Calculated properties

Calculations on V3Ru (space group No. 71) (lattice parameters set to Nb3Ru values) with r2SCAN+SOC yield a density of states within about 0.2 eV of the Fermi energy of 0.837 states/eV per atom and an average vF of 3.144 10⁵ m/s.

With LDA, we obtain for Ca2AuZn3 (space group No. 166) a density of states within about 0.2 eV of the Fermi energy of 0.541 states/eV per atom.